- Cs2SrCdCl6 (Fm-3m), neutral Sr interstitial, 30-atom cell, from the pure elements: r²SCAN+D4 formation energy 2.33 eV